Computed values

According to HISS, In₂Ga₂STe₃ (#156) ((0001) biaxial strain, ε = -3%) has a calculated lowest direct bandgap of 1.733 eV.